DFT results

4H-SiC (P6$_{3}$mc, #186), substitutional Pb on the Si site, 4H structure, h site of the Si sublattice, charge-neutral defect
functional: r2SCAN + T-matrix
remark: not checked against measurements
resonance frequency for phonon scattering: 3.4 THz